DFT results

Q: What does r²SCAN+U+rVV10 give for RbTlFeCl5 (C2/c, monoclinic)?
A: The calculated band gap is 2.06 eV.

Q: What does hybrid DFT (HSE06) give for C14H14BrN (P-1)?
A: The calculated band gap is 4.39 eV.

Task: estimate the hybrid DFT (HSE06) result for Zr2N2Te (P63/mmc, hexagonal).
Answer: calculated band gap 0.00 eV

Q: What does hybrid DFT (HSE06) give for BiCuS (P1, triclinic)?
A: The calculated band gap is 0.13 eV.

Task: estimate the hybrid DFT (HSE06) result for CoSeO3·2H2O (P21/c).
Answer: calculated band gap 4.82 eV

Q: What does hybrid DFT (HSE06) give for Tl2Ni2O5 (P4/mmm)?
A: The calculated band gap is 0.00 eV.

Task: estimate the hybrid DFT (HSE06) result for Sr2PtSbO6 (C2/m, monoclinic).
Answer: calculated band gap 1.78 eV

Q: What does hybrid DFT (HSE06) give for NaMnCl5 (C2/c, monoclinic)?
A: The calculated band gap is 0.37 eV.

Q: What does hybrid DFT (HSE06) give for NpCl2F2 (P-1, triclinic)?
A: The calculated band gap is 3.30 eV.

Q: What does hybrid DFT (HSE06) give for BaCa2PdO5 (Immm, orthorhombic)?
A: The calculated band gap is 1.28 eV.

Task: estimate the hybrid DFT (HSE06) result for LiTlTe2 (I-42d, tetragonal).
Answer: calculated band gap 1.43 eV

Task: estimate the hybrid DFT (HSE06) result for Tl3FeO6 (Cmc21, orthorhombic).
Answer: calculated band gap 0.56 eV